According to PET-OMat-S (machine-learned potential), tetragonal LaAu₂B₂ (#139) has an E_f of -0.10 eV atom⁻¹.
According to DFT-PBEsol, B1 ScSe has a density of states within about 0.2 eV of the Fermi energy of 0.594 states/eV per atom, a ⟨vF⟩ of 6.672 10⁵ m/s, an arithmetic mean of the Voigt and Reuss shear moduli of 43.59 GPa, a modulus of elasticity (Hill average) of 112.8 GPa, an elastic stiffness coefficient c11 of 224.2 GPa and an elastic stiffness coefficient c12 of 25.11 GPa.
According to MEAM (force field), rock-salt TiC (-0.8% (110) biaxial strain) has a softest optical mode frequency at q = 0 (negative if unstable) of 682.9 1/cm.
At the DFT-PBEsol level, trigonal ordered In₀.₅Al₀.₅P (#156) (+0.8% (0001) biaxial strain) shows a volume of 23.1 Å³ per atom.
At the DFT-PBEsol level, tetragonal Cd₂ZnS₃ (#119) shows a volume of 22.8 Å³ per atom.
At the DFT-PBEsol level, tetragonal Li₂CP₂ (#139) (remark: doubtful) shows an ε∞ (isotropic average) of 8.884 and a directionally averaged long-wavelength refractive index of 2.981.
At the PET-OMat-S (machine-learned potential) level, half-Heusler TiNiSi (remark: doubtful) shows a mean κ_lat (T = 300 K) of 31.44 W/(m K) and a Tr(κL)/3 at 300 K with zero isotopic mass variance of 35.74 W/(m K).
According to DFT-PBEsol, CaSi2Ge2 (P-3m1) has a c-axis resistivity–mean free path product of 30.52 10⁻¹⁶ Ω m².